Calculated properties

## amorphous InGaZnO₄, O atom (neighbours Ga at 1.89 Å (which has 4 O), Ga at 1.91 Å (5 O), Zn at 2.02 Å (4 O); 2.48 Å from the defect) at interstitial H (charge -1; as H on metal; nearest metals Zn at 1.6 Å, Ga at 1.7 Å, Zn at 3.0 Å, Zn at 3.2 Å and Ga at 3.3 Å)
DFT (r2SCAN) results
remark: not checked against measurements; a learned potential made the glass; usually not the lowest form at this charge; without the cell's charged background, about 0.2 eV higher per unit of positive charge; with the core hole its sign may differ
initial-state chemical shift of the O 1s binding energy from its mean in the defect-free film: -0.12 eV
O 1s BE shift (initial state only, same atom, defective minus pristine): -0.48 eV